Computed values

The band of the antisymmetric stretch of H bonded to B and Mo (mixed with the symmetric stretch of H bonded to B and Mo; one mode per cell) at the reacting site after the step BH3 → BH2* + H* on bare Mo(110) (1.1 nm² cell) was studied in r²SCAN+rVV10 (remark: not checked against measurements; the product may have lower forms), where its per-cell infrared absorption intensity for light polarized normal to the surface equals 3.8 km/mol.

HCOOH* decomposition to CHOH* + O* over Ir(211) in the presence of coadsorbed ethylcyclopentadienyl (EtCp) at 1.6 nm⁻² (periodic surface cell of 1.82 square nanometres) was studied in RPBE//rev-vdW-DF2 (remark: any barrier to entering the layer is left out), where its energy of the activated complex relative to the reactant in the gas phase equals 0.42 eV.

Within RPBE//rev-vdW-DF2, the reaction Si3H8* → SiH3SiH2SiH2* + H* on Ni-terminated δ-Ni2Si(100) (axes b < a < c) precovered with 13.4 Si per nm² (1.05 nm² cell) (remark: the surface itself rearranges) is found to have an Ea,rev (from separately adsorbed products) of 2.03 eV and an energy of the activated complex relative to the reactant in the gas phase of 0.98 eV.

Within ωB97X-D3(BJ), the exchange reaction RuH2Cl2(g) + AlH3(g) → RuH3Cl(g) + AlH2Cl(g) is found to have a length of the new aluminum–chlorine bond in the second reaction product of 2.10 Å, a MBO of the newly formed Al–Cl bond in product 2 of 1.18 and a Hirshfeld partial charge q(Al) in the second product of 0.52 e.

Within r²SCAN+rVV10, the reaction F(g) → F(surface) on F/Rh(111) with 1.3 F atoms nm⁻² adsorbed on the originally clean surface (in-plane supercell area: 0.75 nm2) (remark: this method missed its lab check; its electronic state is in doubt; r2SCAN+rVV10's magnetism here may be an artefact) is found to have a cumulative average reaction energy up to this coverage, starting from zero of -3.72 eV.

the exchange reaction Ti(CH3)3F(g) + Al(CH3)3(g) → Ti(CH3)4(g) + Al(CH3)2F(g) was studied in ωB97X-D3(BJ), where its d(Ti–C) of the new bond in the first product equals 2.06 Å, its Mayer bond index for the Ti-C bond formed in the first product equals 1.09, its q_Ti (Hirshfeld, product 1) equals 0.56 e, its length of the new aluminum–fluorine bond in the second reaction product equals 1.67 Å, its MBO of the newly formed Al–F bond in product 2 equals 1.06 and its Hirshfeld partial charge q(Al) in the second product equals 0.65 e.

Within r²SCAN-D4//ωB97X-D3(BJ), the gas-phase protolysis Ru(CH2CHCH2)2(cod) + HI → Ru(CH2CHCH2)(cod)I + CH3CHCH2 (cod: 1,5-cyclooctadiene) (remark: the same calculation in ωB97M-V missed its lab check on activation energies) is found to have an enthalpy change at 298 K from the separated reactants to the singlet activated complex of step 1 of 2 of 26.4 kJ mol⁻¹.

Within RPBE ΔSCF on r²SCAN+rVV10 geometries, a Cl atom (bonded to 3 W of the surface; one of 2 alike) of reacted SOCl2 (split into S (on W), O (on W) and 2 × Cl (on W)) on bare W(110) (coverage 0.88 per nm²) (remark: its lab check passed, but had no case like this; other products may be lower) is found to have an EB(Cl 2p3/2) (EF = 0, calibrated to one experimental line) of 199.65 eV.

Mg on Zr's site next to Ti on Zr's site in monoclinic ZrO2 (space group P21/c) (charge -1, spin 1/2, about C1 symmetry, nucleus: Zr with 7 O at 2.03 to 2.26 Å, 2.21 Å from the atom with the most spin) was studied in r²SCAN on HSE06 geometries (remark: this charge is never the stable one), where its ⁹¹Zr nuclear quadrupole coupling constant (NQCC) equals 17.8 MHz and its N↑ − N↓ in the atom's Voronoi cell equals -0.013 electrons.

Within HSE06 on r²SCAN geometries, a Ga atom (bonded to 4 O at 1.82 to 1.88 Å) (the lower in coupling of 2 such) in a-GaZnO (Ga:Zn = 5:1) (melt-quench model no. 5, without defects) (remark: such values missed their lab check; a learned potential made the glass) is found to have a ⁷¹Ga NMR quadrupolar coupling parameter C_Q of -9.2 MHz.

Within r²SCAN+rVV10//rev-vdW-DF2, the reaction 5 AlH3(N(CH3)3)(g) + ZrBr4(g) → ZrAl3(s) + 2 AlHBr2(g) + 5 N(CH3)3(g) + 13/2 H2(g) (remark: this method missed its lab check, putting depositions too far uphill) is found to have a ΔE_elec of reaction of 0.60 eV, a ΔrG at 200 °C, pi = 1 bar for every gas of -4.13 eV, a ΔrG at 300 °C, pi = 1 bar for every gas of -5.04 eV and a ΔrG at 400 °C, pi = 1 bar for every gas of -5.95 eV.

Within GGA-PBEsol, O diffusion along the Σ7 (21-30)[0001] symmetric tilt grain boundary in hcp Ru (remark: the same calculation in r2SCAN missed its lab check) is found to have an E_segr vs the solute in its ground-state site in bulk Ru (<0 = bound) of -2.18 eV.

Within rev-vdW-DF2, SiHI2 adsorbed on Si-terminated NbSi2(10-12) precovered with 5.2 I per nm² (1.53 nm² cell) (remark: this method missed its lab check on clean surfaces; the surface itself rearranges) is found to have a formation energy (gas-phase references: HI, SiH4, H2) of -1.97 eV.

V_Ga–Mg_Ga in beta-gallia (Ga sites: CN = 4 to O, d_avg = 1.84 Å, and CN = 6 to O, d_avg = 2.00 Å, M = 2 μB (q = -2), 1 μB (q = -3), metastable at q = -2) was studied in HISS + one-dimensional multiphonon theory with HSE06 coupling (remark: the pair isn't bound at some charges; an unsure charge correction; the host also self-traps holes; its two charges lie on unlike sites; from an extrapolated curve; other routes probably dominate; near or past the s-wave limit, so it only shows fast capture; such values missed their lab check badly, and real capture can be far faster), where its direct multiphonon-emission cross section for valence-band hole capture at room temperature, q = -3 equals 1.1e-14 cm².

The point defect N_i in AlN (aluminium nitride) (charge +3, Cs symmetry, local vibrational mode: the only one, mainly a stretch of N-N) was studied in RPBE at r²SCAN's lattice, where its harmonic vibrational frequency equals 2009 cm^-1.

Within ωB97M-V on a saddle from the learned potential OrbMol-v2, the gas-phase ligand exchange TiF4 + Ga(CH3)3 → Ti(CH3)F3 + Ga(CH3)2F (remark: not checked against measurements; DFT didn't confirm this saddle) is found to have an electronic energy of the transition state for step 2 of 2 on the singlet pathway relative to the separated reactants of -4.2 kJ mol⁻¹.

V_O–Ga_Hf in ordered Hf0.5Zr0.5O2 (space group Pc, No. 7) (polar orthorhombic phase, Hf and Zr in alternate (001) planes, charge -3, on the O site with 2 Hf at 2.04 to 2.14 Å and 1 Zr at 2.17 Å, atom: O with 1 Ga at 2.05 Å and 2 Zr at 2.05 to 2.06 Å, 2.1 Å from the defect) was studied in r²SCAN, where its net Bader charge on O in the ground state equals -1.31 e and its shift in the QTAIM atomic charge of O from its value in the defect-free crystal equals 0.01 e.

Within GGA-PBEsol, diffusion of the pair of substitutional Cl and a vacancy on Si sites along the (112)[1-10] symmetric tilt grain boundary in C11b WSi2 (remark: not checked against measurements) is found to have a defect formation energy at the boundary minus that of the same defect in bulk WSi2 of -2.34 eV.

interstitial H near the interfaces of HfO2 on an interfacial SiO2 layer on Si(110) (3.4 Å from interface 1 into the Si, upper Si(110)–SiO2 interface, q = +1: bonded to 2 Si, q = -1: bonded to 1 Si) was studied in r²SCAN (remark: one site in one model; its depth differs with its charge; the same calculation in HSE06 missed its lab check), where its U_eff = E(q+1) + E(q−1) − 2E(q) at q = 0 equals 0.12 eV.

Within HISS, Ni on Ga's site in zinc-blende GaSb (space group F-43m) (net spin 2 μB at charge -1 and 1 μB at charge -2) (remark: such values missed their lab check) is found to have a vertical transition energy for radiative electron capture, initial charge state -1 of 0.31 eV, a vertical photoionisation energy for electron release from charge state -2 of 0.56 eV, a vertical PL energy, valence band hole captured by the defect at q = -2 of 0.52 eV and a vertical photoionisation energy for hole release from charge state -1 of 0.77 eV.

Within r²SCAN, an O atom (bonded to 1 In and 1 Ga; 3.13 Å from the defect) at an O vacancy with one H 3.4 Å away (charge +1; as H on metal; the missing O was bonded to 1 In and 3 Ga; the metals nearest to the vacant site are Ga at 1.8 Å, Ga at 2.0 Å, Ga at 2.2 Å, In at 2.7 Å and Ga at 3.3 Å) in a-InGaO (In:Ga = 1:2) (remark: not checked against measurements; a learned potential made the glass; without the cell's charged background, about 0.2 eV higher per unit of positive charge; with the core hole its sign may differ) is found to have an initial-state O 1s core-level binding energy shift relative to the O average in the defect-free film of -0.58 eV and an O 1s binding energy shift without final-state effects, relative to the same atom in the absence of the defect of -0.10 eV.

Within r²SCAN+rVV10//rev-vdW-DF2, the reaction Mo(NH3)Cl5* → Mo(NH2)Cl5* + H* on Mo/N-terminated β-Mo2N(001) (remark: this method puts whole depositions too far uphill; may include the slab's own magnetism) is found to have a reaction energy at infinite separation of the adsorbed species of 0.25 eV.

Within PBEsol ΔSCF on r²SCAN+rVV10 geometries, a surface Si atom (bonded to 5 Si; 2.3 Å below the adsorbate-free surface's top heavy atom) beside reacted AlMe3 (split into C2H6Al (on Si) and CH3 (on Si)) on unpassivated Si(111) surface in the 2×2 adatom–rest-atom structure (surface coverage 0.65 nm⁻²) (remark: its lab check passed, but had no case like this; the real surface's full reconstruction is left out; other products may be lower) is found to have a Si 2p3/2 core ionization energy (relative to the vacuum level of the surface with no adsorbate, calibrated using one experimental peak) of 104.19 eV and a Si 2p3/2 binding energy shift relative to the substrate peak of -0.04 eV.

S in place of one Co atom 1.9 Å below the Co/Si-terminated CoSi2(110) surface was studied in r²SCAN+rVV10 on rescaled rev-vdW-DF2 geometries (remark: the same calculation in rev-vdW-DF2 missed its lab check on pure metals; metastable, as the impurity lies over 1 eV lower away from the site), where its substitution energy with S referenced to gas-phase H2S minus H2 and Co to ferromagnetic bulk Co equals 1.90 eV and its impurity segregation energy, E(this site) − E(same site type 3.8 Å deep) equals -0.08 eV.

Within r²SCAN+rVV10, the band of the antisymmetric C-H stretch of CH3 bonded to Ga (4 modes per cell) at the reacting site after the step Hf-O-H* + GaMe3 → Hf-O-GaMe2* + CH4 (earlier: HfCl4 binds at O-H and loses Cl as HCl, then H2O replaces the grafted group's Cl with OH, releasing HCl (three times)) on α-cristobalite SiO2(101) surface with 4.9 single silanol groups per nm² (slab model with a cell area of 1.6 nm²) (remark: such values missed their lab check in r2SCAN+rVV10; the product may have lower forms) is found to have an intensity-weighted band centre (harmonic) of 3109 cm^-1, a Morse estimate of the anharmonic vibrational wave number of 2981 cm^-1 and a harmonic frequency of the deuterated isotopologue (D replacing H) of 2300 cm^-1.

The point defect Ta_i in α-aluminium oxide (charge -1, spin 1, about C1 symmetry, nucleus: Ta with 5 O at 2.14 to 2.23 Å and 2 Al at 2.34 Å, part of the defect and with the most spin) was studied in DD-PBE0 on HSE06 geometries (remark: this charge is never the stable one; the ground state is unsure), where its N↑ − N↓ in the atom's Voronoi cell equals 1.238 electrons.

Within ωB97M-V/SMD//B3LYP-D4 with no outer waters, [Zr(C4H4O4)(OH)2(H2O)2](aq) (distorted octahedral, singlet, ligand bound by 2 carboxyl O; ligand, in any protonation state: succinate) is found to have a Zr partial atomic charge (IAO) of 1.74 e, an intrinsic atomic orbital charge on the succinate ligand of -1.25 e, an average net charge per water ligand from IAO population analysis of 0.17 e, an average IAO charge per hydroxide ligand of -0.42 e and an IAO charge on the most positive H of 0.446 e.

Within ωB97X-D3(BJ), the reactant complex of the gas-phase insertion Co(tmeda)Cl2 + SiF2 → Co(SiClF2)(tmeda)Cl (quartet; tmeda: tetramethylethylenediamine) is found to have a length of the Co–Cl bond that is cleaved in the reaction of 2.28 Å, a MBO(Co–Cl) for the bond broken during the reaction of 0.66, a Co-Si internuclear distance for the bond formed in going from reactants to products of 4.14 Å, a Mayer bond order of the Co–Si bond formed in the reaction of 0.03, a Si-Cl internuclear distance for the bond formed in going from reactants to products of 2.50 Å and a Mayer bond order of the Si–Cl bond formed in the reaction of 0.49.

Within r²SCAN+rVV10, a 6-layer stack of BN in Ab Bc Ca Ab Ca Bc stacking (anion positions in capital letters, lowest atomic plane first) is found to have a perpendicular separation of neighbouring atomic planes across the gap between layers 1 and 2 from the bottom of 3.277 Å, a perpendicular separation of neighbouring atomic planes across the gap between layers 2 and 3 from the bottom of 3.263 Å, a perpendicular separation of neighbouring atomic planes across the gap between layers 3 and 4 from the bottom of 3.260 Å, a perpendicular separation of neighbouring atomic planes across the gap between layers 4 and 5 from the bottom of 3.263 Å and a perpendicular separation of neighbouring atomic planes across the gap between layers 5 and 6 from the bottom of 3.277 Å.

solid Gd(C5HMe4)3 (C5HMe4 has SMILES Cc1c(C)c(C)[cH-]c1C) (hypothetical molecular crystal isostructural with its yttrium counterpart, space group R-3, 2 formula units per primitive cell) was studied in rev-vdW-DF2 (remark: this method missed its lab check on differences between like compounds; this functional's sublimation energies depend on the pseudopotentials), where its ΔE_sub (static, no vibrations) equals 153.2 kJ mol⁻¹, its subl. enthalpy (298 K) equals 149.0 kJ mol⁻¹, its E(unrelaxed isolated molecule) − E(crystal per molecule) equals 157.5 kJ mol⁻¹ and its single-molecule energy change on optimisation in vacuo from the solid-state geometry equals -4.2 kJ mol⁻¹.

the product adduct of the vapor-phase abstraction step W(CH3)6 + NH2 → W(CH2)(CH3)5 + NH3 (spin doublet) was studied in ωB97X-D3(BJ), where its length of the C–H bond that is cleaved in the reaction equals 3.58 Å, its MBO(C–H) for the bond broken during the reaction equals 0.00, its N-H internuclear distance for the bond formed in going from reactants to products equals 1.01 Å and its Mayer bond order of the N–H bond formed in the reaction equals 0.96.

Within ωB97X-D3(BJ), the reactant complex (RC) of the protolysis Sn(NH2)Cl3(g) + NH3(g) → Sn(NH2)2Cl2(g) + HCl(g) (S = 0) is found to have a H-Cl internuclear distance for the bond formed in going from reactants to products of 2.90 Å and a Mayer bond order of the H–Cl bond formed in the reaction of 0.00.